First-principles data

| Formula | Symmetry | Functional | Result | measured |
|---|---|---|---|---|
| tetragonal Ag2 O4 Sm1 | I41/a, tetragonal | DFT (PBE) | formation energy -1.29 eV/atom | - |
| hexagonal C1 Ti2 Tl1 | P63/mmc, hexagonal | r2SCAN+rVV10 | density ρ 8.57 g/cm^3; decomposition energy ΔE_d (compound minus competing phases) -46 meV atom⁻¹; cohesive energy per atom 5.69 eV/atom; density of states at the Fermi energy 0.28 per eV per atom | density 8.63 g/cm³ (theoretical density from lattice parameters) |